Simulation summary

K<sub>2</sub>PbZn<sub>2</sub>S<sub>4</sub> (C2/m)
functional: r²SCAN+rVV10
average atomic basin volume of potassium from Bader analysis: 21.8 Å3
average atomic basin volume of lead from Bader analysis: 23.5 Å3
average atomic basin volume of zinc from Bader analysis: 13.0 Å3
average atomic basin volume of sulfur from Bader analysis: 31.6 Å3

Na<sub>2</sub>Ba<sub>3</sub>(CN<sub>2</sub>)<sub>4</sub> (P2<sub>1</sub>/c)
functional: DFT (r2SCAN)
average atomic basin volume of sodium from Bader analysis: 8.5 Å3
average atomic basin volume of barium from Bader analysis: 24.9 Å3
average atomic basin volume of carbon from Bader analysis: 6.6 Å3
average atomic basin volume of nitrogen from Bader analysis: 18.2 Å3

C<sub>4</sub>H<sub>10</sub>ClNO (P-1)
functional: r²SCAN+rVV10
average atomic basin volume of carbon from Bader analysis: 8.2 Å3
average atomic basin volume of hydrogen from Bader analysis: 5.3 Å3
average atomic basin volume of oxygen from Bader analysis: 14.5 Å3
average atomic basin volume of nitrogen from Bader analysis: 12.4 Å3
average atomic basin volume of chlorine from Bader analysis: 35.5 Å3

Ni<sub>3</sub>IrB<sub>2</sub> (C2/m)
functional: DFT (r2SCAN)
average atomic basin volume of nickel from Bader analysis: 10.2 Å3
average atomic basin volume of iridium from Bader analysis: 16.1 Å3
average atomic basin volume of boron from Bader analysis: 6.8 Å3

K2Sr2USe6 (C2/m)
functional: r²SCAN+rVV10
average atomic basin volume of potassium from Bader analysis: 22.5 Å3
average atomic basin volume of strontium from Bader analysis: 19.6 Å3
average atomic basin volume of uranium from Bader analysis: 18.8 Å3
average atomic basin volume of selenium from Bader analysis: 41.8 Å3

Mg<sub>2</sub>Ni (Fddd)
functional: DFT (r2SCAN)
average atomic basin volume of magnesium from Bader analysis: 7.9 Å3
average atomic basin volume of nickel from Bader analysis: 34.5 Å3

Ca<sub>2</sub>Pd<sub>3</sub>Ga<sub>9</sub> (C2/c)
functional: DFT (r2SCAN)
average atomic basin volume of calcium from Bader analysis: 13.2 Å3
average atomic basin volume of palladium from Bader analysis: 20.3 Å3
average atomic basin volume of gallium from Bader analysis: 17.0 Å3

YHfPt<sub>4</sub>Si<sub>2</sub> (Amm2)
functional: DFT (r2SCAN)
average atomic basin volume of yttrium from Bader analysis: 13.2 Å3
average atomic basin volume of hafnium from Bader analysis: 13.2 Å3
average atomic basin volume of platinum from Bader analysis: 21.0 Å3
average atomic basin volume of silicon from Bader analysis: 10.9 Å3

Sr<sub>5</sub>Cr<sub>3</sub>O<sub>12</sub>F (P6<sub>3</sub>)
functional: r²SCAN+U
average atomic basin volume of strontium from Bader analysis: 16.9 Å3
average atomic basin volume of chromium from Bader analysis: 7.6 Å3
average atomic basin volume of oxygen from Bader analysis: 16.0 Å3
average atomic basin volume of fluorine from Bader analysis: 19.2 Å3

Y<sub>6</sub>Pd<sub>2</sub>Zn (Immm)
functional: DFT (r2SCAN)
average atomic basin volume of yttrium from Bader analysis: 22.2 Å3
average atomic basin volume of palladium from Bader analysis: 31.9 Å3
average atomic basin volume of zinc from Bader analysis: 38.2 Å3

Sr<sub>2</sub>Ca<sub>5</sub>Sn<sub>3</sub>N<sub>2</sub> (Cmmm)
functional: DFT (r2SCAN)
average atomic basin volume of strontium from Bader analysis: 19.8 Å3
average atomic basin volume of calcium from Bader analysis: 15.3 Å3
average atomic basin volume of tin from Bader analysis: 49.4 Å3
average atomic basin volume of nitrogen from Bader analysis: 20.5 Å3

BaLa<sub>2</sub>S<sub>4</sub> (I-42d)
functional: r²SCAN+rVV10
average atomic basin volume of barium from Bader analysis: 24.0 Å3
average atomic basin volume of lanthanum from Bader analysis: 21.0 Å3
average atomic basin volume of sulfur from Bader analysis: 27.8 Å3